Crystal & System & Theory & Remark & Quadrupole coupling C_Q of ¹⁷O [MHz] \\
\hline
low-density amorphous InGaZnO₄ (5.53 g/cm³) & O atom (bonded to 1 In and 2 Ga; 2.97 Å from the defect) at interstitial H (charge +1; as a hydroxyl; nearest metals In at 2.6 Å, Zn at 2.7 Å, In at 2.8 Å, Ga at 3.0 Å and In at 3.1 Å) & LAK on r²SCAN geometries & such values missed their lab check; a learned potential made the glass & 5.47 \\